Simulation summary

tin telluride Sn2Te3 (space group R-3m) | rVV10 | near-Fermi-level density of states (DOS, window half-width ≈ 0.2 eV): 0.505 states/eV per atom
B4P2NSb (space group P3m1) | r2SCAN meta-GGA | mass per unit volume: 4.219 g/cm^3 | nearest-neighbor distance averaged over all atoms: 1.872 angstrom | length of lattice vector a: 3.206 angstrom | c lattice constant: 10.65 angstrom | mean distance between the nitrogen site and the 4 closest atoms: 1.827 angstrom